With LAK, we obtain for Ni5Au2Sb (I4/mmm) an electronic density of states near the Fermi level (within about 0.2 eV) of 0.715 states/eV per atom. With r²SCAN-L, we obtain for Sc4GaC2Pb (P-6m2) an electronic density of states near the Fermi level (within about 0.2 eV) of 0.225 states/eV per atom.